Calculated properties

According to MACE-MPA-0 (machine-learned potential), a (001) slab of α-Cr (9.8 Å thin film) has a surface energy σ of 3.4 J m⁻². Experimentally, Cr (Im-3m) has a mean surface energy of 2.3 J/m² (solid at melting point).
According to PET-OMAD-S (machine-learned potential), the (100) surface of HfNb2C3 (C2/m) (14.4 Å film) has a surface energy σ of 3.4 J m⁻².
At the r²SCAN+D3(BJ) level, the (11-20) surface of ScAlO3 (R3c) (10.2 Å film) shows a surface energy σ of 2.0 J m⁻².
According to DFT-r2SCAN, a (100) slab of orthorhombic YScInN<sub>3</sub> (#44) (5.0 Å thin film) has a surface energy σ of 2.6 J m⁻².
At the SevenNet-0 (machine-learned potential) level, the (11-20) surface of MgCdSSe (P3m1) (8.4 Å film) shows a surface energy σ of 0.4 J m⁻².
At the DFT (LDA) level, a (110) slab of cubic Co (#225) (5.0 Å thin film) (remark: doubtful: it includes the strain energy of another functional's geometry) shows a surface energy σ of 3.0 J m⁻². When Co (Fm-3m) is measured, the mean surface energy is 1.95 J/m² (solid-vapour, near melting point).
According to DFT-PBEsol, a (100) slab of tetragonal ThOSe (#129) (6.0 Å thin film) has a surface energy σ of 1.2 J m⁻².
According to DFT-PBEsol, the (0001) surface of Ge (P63/mmc) (12.4 Å film) (remark: doubtful) has a surface energy σ of 0.5 J m⁻². In the lab, Ge (Fd-3m) shows a surface energy of 1.06 J/m² ({111} implied).